Simulation summary

Crystal & Symmetry & Method & Result \\
\hline
CuGd$_{2}$O$_{4}$ & I4/mmm, no. 139 & PBE+D3 & local spin moment on Gd 6.78 μB; local spin moment on Cu 0.00 μB \\
Rh$_{2}$GdSi$_{2}$ & I4/mmm, no. 139 & B3LYP & local spin moment on Gd 7.15 μB \\
GdK$_{3}$F$_{6}$ & P2$_{1}$/c, no. 14 & revPBE & local spin moment on Gd 6.79 μB \\
GdRh2 & Fd-3m & PBE+D3 & local spin moment on Gd 6.99 μB \\